DFT results

Calculations on a Zn atom (bonded to 3 O and 1 H; to 4 O without the defect; 1.80 Å from the defect) at an O vacancy holding one H (charge -1; as H on metal; the missing O was bonded to 2 In and 2 Zn; nearest metals Zn at 1.8 Å, Zn at 1.9 Å, In at 2.4 Å, In at 3.1 Å and Zn at 3.5 Å) in amorphous oxide with a metal composition of In:Ga:Zn = 2:1:3 with LAK on r²SCAN geometries (remark: such values missed their lab check; a learned potential made the glass; the structure isn't a minimum in HSE06; it may ionize in a larger cell; metals trap two of the electrons, and in HSE06 such forms are almost never as stable as charge +1) yield a ⁶⁷Zn NQCC (C_Q) of 21.4 MHz. With HSE06 on r²SCAN geometries, we obtain for a Zn atom (bonded to 4 O; 3.30 Å from the defect) at an O vacancy holding one H (charge -1; as H on metal; the missing O was bonded to 4 Zn; nearest metals Zn at 1.7 Å, Zn at 2.0 Å, Zn at 2.3 Å, Zn at 2.7 Å and Zn at 3.3 Å) in amorphous oxide of Ga and Zn in the atomic ratio 1:2 (remark: such values missed their lab check; a learned potential made the glass; it may ionize in a larger cell; metals trap two of the electrons, and in HSE06 such forms are almost never as stable as charge +1; includes a lasting rearrangement of the glass) a ⁶⁷Zn NQCC (C_Q) of 27.0 MHz. With DFT (r2SCAN), we obtain for a Zn atom (bonded to 4 O; 3.25 Å from the defect) at an O vacancy holding one H (charge -1; as H on metal; the missing O was bonded to 1 In, 1 Ga and 1 Zn; nearest metals Ga at 1.6 Å, In at 1.9 Å, Zn at 1.9 Å, Ga at 3.2 Å and In at 3.5 Å) in amorphous InGaZnO4 quenched at 3 K/ps (remark: such values missed their lab check; a learned potential made the glass; metals trap two of the electrons, and in HSE06 such forms are almost never as stable as charge +1; includes a lasting rearrangement of the glass; the sign means little, as η is near 1) a ⁶⁷Zn NQCC (C_Q) of 20.7 MHz and a quadrupole asymmetry parameter η of 0.92. With HSE06 on r²SCAN geometries, we obtain for a Zn atom (bonded to 4 O at 1.90 to 2.20 Å) in amorphous oxide with a metal composition of In:Ga:Zn = 1:1:2 (quenched, defect-free, sample ID 8) (remark: such values missed their lab check; a learned potential made the glass; the sign means little, as η is near 1) a ⁶⁷Zn NQCC (C_Q) of 29.0 MHz. With DFT (r2SCAN), we obtain for a Zn atom (bonded to 4 O; 3.60 Å from the defect) at an O vacancy holding two H (charge +2; as one H on metal and a hydroxyl; the missing O was bonded to 2 In and 2 Zn; nearest metals Zn at 2.2 Å, In at 2.2 Å, Zn at 2.3 Å, In at 2.6 Å and In at 2.9 Å) in amorphous oxide of In and Zn in the atomic ratio 2:1 (remark: such values missed their lab check; a learned potential made the glass; includes a lasting rearrangement of the glass) a ⁶⁷Zn NQCC (C_Q) of 7.4 MHz and a quadrupole asymmetry parameter η of 0.60. With DFT (r2SCAN), we obtain for a Zn atom (bonded to 4 O at 1.91 to 2.16 Å) (the higher in coupling of 2 such) in amorphous oxide of Ga and Zn in the atomic ratio 1:5 (quenched, defect-free, sample ID 6) (remark: such values missed their lab check; a learned potential made the glass; the sign means little, as η is near 1) a ⁶⁷Zn NQCC (C_Q) of 29.8 MHz and a quadrupole asymmetry parameter η of 0.91. Calculations on a Zn atom (bonded to 4 O at 1.83 to 2.49 Å) in amorphous oxide of Ga and Zn in the atomic ratio 2:1 (quenched, defect-free, sample ID 7) with HSE06 on r²SCAN geometries (remark: such values missed their lab check; a learned potential made the glass) yield a ⁶⁷Zn NQCC (C_Q) of 49.4 MHz. Calculations on a Zn atom (bonded to 4 O; 3.77 Å from the defect) at interstitial H (charge -1; as H on metal; nearest metals Zn at 1.6 Å, Zn at 1.9 Å, Zn at 2.1 Å, Zn at 3.0 Å and Zn at 3.1 Å) in amorphous oxide of In and Zn in the atomic ratio 1:5 with HSE06 on r²SCAN geometries (remark: such values missed their lab check; a learned potential made the glass; usually not the lowest form at this charge) yield a ⁶⁷Zn NQCC (C_Q) of 24.2 MHz.